Simulation summary

Pb [Fm-3m], r2SCAN structure / r²SCAN + spin-orbit coupling / areal ballistic conductance for transport normal to the (001) plane 0.913 ×10¹⁵ S/m² / areal ballistic conductance for transport normal to the (110) plane 0.826 ×10¹⁵ S/m² / areal ballistic conductance for transport normal to the (111) plane 0.871 ×10¹⁵ S/m²
HfO2 [Pca21], Ir on Hf's site / r²SCAN with HSE06 band edges (remark: spin-orbit coupling matters here, and is left out; less sure for a partly filled d or f shell; the host's gap may be too narrow) / (+1/+2) thermodynamic transition level above the valence band edge 1.16 eV / (+1/+2) thermodynamic transition level below the conduction band edge 4.92 eV / (0/+1) thermodynamic transition level above the valence band edge 1.78 eV / (0/+1) thermodynamic transition level below the conduction band edge 4.30 eV / (-1/0) thermodynamic transition level above the valence band edge 2.63 eV / (-1/0) thermodynamic transition level below the conduction band edge 3.46 eV
reaction Al(CH3)3* → Al(CH3)2* + CH3* on Al/Ni-terminated NiAl(110) precovered with 8.5 CO per nm², slab cell with a surface area of 0.94 nm² / harmonic transition-state theory on optB88-vdW//rev-vdW-DF2 (remark: the same calculation in rev-vdW-DF2 missed its lab check on clean surfaces' barriers; the barrier may be far too high, as the top wasn't joined to the reactant; no saddle, as the path falls straight to the products) / log₁₀(k_−1/s⁻¹), reverse step, per site with θ = 1 for each reacting adsorbate, T = 300 °C 9.0
amorphous-phase Ga₂O₃, O atom (bonded to 3 Ga; 3.07 Å from the defect) at an O vacancy (charge +2; the missing O was bonded to 3 Ga; nearest metals Ga at 2.2 Å, Ga at 2.3 Å, Ga at 2.7 Å, Ga at 3.3 Å and Ga at 3.8 Å) / r2SCAN meta-GGA (remark: not checked against measurements; a learned potential made the glass; without the cell's charged background, about 0.2 eV higher per unit of positive charge; with the core hole its sign may differ) / initial-state contribution to the O 1s binding energy shift from the average over O atoms in the defect-free film 0.07 eV / initial-state O 1s core-level shift (CLS) from the same atom's binding energy in the pristine structure 0.26 eV
wurtzite-structure AlN with 16.7% of its cation sites occupied by Gd, (0001) layer under equibiaxial strain of -3%, one Al₄₀Gd₈N₄₈ special quasi-random cell, domain-wall-free polarity inversion through the h-BN-like layered structure / HSE06 on r²SCAN+rVV10 geometries (remark: 4f levels left out) / theoretical E_gap (at the transition state) 2.8 eV
the gas-phase dissociation AlMe(NMe2) → AlMe + NMe2 / PBE0-D3(BJ)//ωB97X-D3(BJ) (remark: not checked against measurements) / bond dissociation energy D_0 2.41 eV
zinc blende Al0.75Sc0.25N with Lu on 8.33% of the cation sites, stress-free, one quasi-random Al32Sc12Lu4N48 cell / r²SCAN+rVV10 / effective coordination number of Al 4.0 / average length of bonds to Al 1.915 Å / effective coordination number of Sc 4.0 / average length of bonds to Sc 2.072 Å / effective coordination number of Lu 4.0 / average length of bonds to Lu 2.147 Å
bixbyite In₂O₃, Fe dopant on an In site (Fe_{In}), charge +2, spin 3/2, on the In site with 6 O at a mean 2.18 Å, about S6 symmetry, nucleus: In with 6 O at 2.17 to 2.23 Å, 5.07 Å from the atom with the most spin, mean of 6 alike / DD-PBE0 on HSE06 geometries / e²Qq/h of ¹¹⁵In 158 MHz / Voronoi spin population of the atom 0.000 electrons
tetragonal perovskite BaTiO₃, Hf dopant on a Ba site (Hf_{Ba}) / r²SCAN with HSE06 band edges (remark: the perfect host is probably unstable at 0 K; a further charge may be stable) / highest stable charge q 2 e / lowest thermodynamically stable charge state 0.00 e
SiH₃SiH on Co/Si-terminated CoSi(100) / rev-vdW-DF2 (remark: this method missed its lab check) / E_form using SiH₄ gas and H₂ gas as references -1.91 eV
alpha-Al₂O₃ [No. 167], P dopant on an Al site (P_{Al}), charge -1, spin 1/2, about C3 symmetry, nucleus: Al with 6 O at 1.85 to 1.99 Å, 4.62 Å from the atom with the most spin, mean of 3 alike / HSE06 hybrid DFT (remark: the isotropic part lacks core polarization) / aluminum-27 A-tensor principal value closest to zero 1.74 MHz / principal ²⁷Al hyperfine coupling of second-largest magnitude 1.85 MHz / largest-magnitude principal component of A(²⁷Al) 2.88 MHz
a-In–Ga–Zn–O with cation ratio In:Ga:Zn = 1:1:2, O atom (bonded to 2 In and 2 Zn; 3.54 Å from the defect) at interstitial H (charge +1; as a hydroxyl; nearest metals Ga at 2.4 Å, Zn at 2.5 Å, Zn at 2.6 Å, Zn at 2.8 Å and Ga at 2.9 Å) / HSE06 on r²SCAN geometries (remark: such values missed their lab check; a learned potential made the glass) / nuclear quadrupole coupling constant C_Q of ¹⁷O 4.27 MHz
gas-phase reaction SnMe3(iPr) → SnHMe3 + propene / r²SCAN-D4//PBE0-D3(BJ) (remark: not checked against measurements) / reaction enthalpy at 298 K 93.2 kJ mol⁻¹
an isolated pair of neutral K and Ti atoms, lowest electronic state found, relative to the separate atoms / scalar-relativistic CCSD(T) (remark: not checked against measurements) / interaction energy at a separation of 0.7 Å 326.4 eV / interaction energy at a separation of 0.8 Å 198.0 eV / interaction energy at a separation of 0.9 Å 125.3 eV / interaction energy at a separation of 1 Å 84.78 eV / interaction energy at a separation of 1.1 Å 58.67 eV / interaction energy at a separation of 1.2 Å 40.50 eV
CN adsorbed on Si/Ti-terminated Ti5Si3(0001) / RPBE//rev-vdW-DF2 (remark: the same calculation in rev-vdW-DF2 missed its lab check; the program warned about an electronic state) / formation energy taking CH₄(g), NH₃(g) and H₂(g) as reference states 1.11 eV
gas-phase reaction AlH2(CH3O) → AlH2 + CH3O / r²SCAN-D4//PBE0-D3(BJ) (remark: not checked against measurements) / reaction enthalpy at 298 K 452.5 kJ mol⁻¹